[r2SCAN+rVV10 on rescaled rev-vdW-DF2 geometries] Nb in place of one Ti atom 0.2 Å below the TiN(100) surface (remark: the same calculation in rev-vdW-DF2 missed its lab check on pure metals): substitutional energy of Nb at the Ti site (μ_Nb and μ_Ti from the pure solids) = 1.44 eV